Calculated properties

[B3LYP-D4/C-PCM] the transition state in the aqueous oxidation of the Si-Sb bond of SiH2(OH)-SbH2 (a cluster model of antimony-doped silicon) by H2O2 with HF, 3 further explicit waters, etchant at 1 mol/L, its parts already together, one-step oxidation; at this point: Si-O forms, Sb-O forms, Si-Sb breaks, O-O breaks and 3 H transfers: d(Si–Sb) for the bond to the leaving group = 2.742 Å, modulus of the imaginary frequency ωi = 205 cm^-1, silicon–oxygen separation along the forming bond = 1.808 Å, angle of the bond being formed to the leaving-group bond = 78 °